Simulation summary

Task: estimate the LC-ωPBE-D3(BJ)/SMD//B3LYP-D4 result for B–O bond scission by H₃PO₄(aq) in the BF₂-OSi(OH)₃ cluster model of borosilicate glass (3 added explicit waters, c(etchant) = 1 mol/L, along the associative path) (remark: this method missed its lab check).
Answer: free energy ΔG of the reaction intermediate referenced to infinitely separated reactants (adduct, 25 °C) -36.2 kJ/mol

Task: estimate the r²SCAN-D4/SMD//B3LYP-D4 result for rupture of the Hf-O bond in Hf(OH)₃-OY(OH)₂(H₂O), a doped or mixed HfO₂ cluster model, by HF (aq) (1 M etchant, 3 more waters treated explicitly, bond from the metal to the incoming group forms first) (remark: this method missed its lab check; a structure keeps a stray imaginary mode; includes the metal's uptake of water; the metal may hold too few waters; forms with a further bridge, which can be much lower, were left out).
Answer: G(intermediate) − G(separated reactants) at 25 °C (bond intact, new non-aqua ligand on the metal) -149.9 kJ/mol

Task: estimate the ωB97M-V/SMD//B3LYP-D4 result for acidic Ge–O hydrolysis (cluster: Ge(SiH₃)₃-OH, model for: SiGe, etchant: aq. H₃O⁺) (3 added explicit waters, c(etchant) = 1 mol/L, along the associative path) (remark: this method missed its lab check; a structure keeps a stray imaginary mode).
Answer: free energy ΔG of the reaction intermediate referenced to infinitely separated reactants (adduct, 25 °C) 16.0 kJ/mol

Task: estimate the ωB97M-V/SMD//B3LYP-D4 result for the aqueous cleavage of the Ti-N bond of Ti(NH2)3-NHTi(NH2)3 (a cluster model of a nitrogen-rich nitride of Ti) by HF with H3O⁺ (reactants plus 3 explicit H2O, preformed etchant complex conc. 1 M, incoming group attaches to the metal first) (remark: this method missed its lab check; includes the metal's uptake of water; the metal may hold too few waters; forms with a further bridge, which can be much lower, were left out).
Answer: G(intermediate) − G(separated reactants) at 25 °C (bond intact, new non-aqua ligand on the metal) -577.7 kJ/mol and ΔG_TS2 relative to the free reactants (Ti-N breaking, T = 25 °C) -527.7 kJ/mol

Q: What does LC-ωPBE-D3(BJ)/SMD//B3LYP-D4 give for the aqueous cleavage of the Si-Si bond of Si(OH)3-SiH3 (a cluster model of silicon) by water (helped by H3PO4) (3 further explicit waters, etchant at 1 mol/L, associative path) (remark: this method missed its lab check)?
A: The free energy ΔG of the reaction intermediate referenced to infinitely separated reactants (adduct, 25 °C) is 66.6 kJ/mol.

Q: What does ωB97M-V/C-PCM//B3LYP-D4 give for the aqueous-phase scission of the Si-O linkage by H₃PO₄ in the Si(OSiH₃)₂(CH₃)-OSiH₃ cluster representing a low-κ SiCOH dielectric (3 added explicit waters, c(etchant) = 1 mol/L, along the associative path) (remark: this method missed its lab check)?
A: The free energy ΔG of the reaction intermediate referenced to infinitely separated reactants (adduct, 25 °C) is 75.5 kJ/mol.